First-principles data

rev-vdW-DF2 run on pyridine adsorbed on bare Cu(100), coverage 0.99 per nm², intact finished: shortest bond from adsorbate N to surface Cu = 2.04 Å